Formula, Space group, Theory, Result
orthorhombic NbSbS, "Immm, orthorhombic", DFT (PBEsol), formation energy -0.4 eV per atom
Ca4Sn2TeSe5, C2/m, DFT (PBEsol), computed band gap 1.1 eV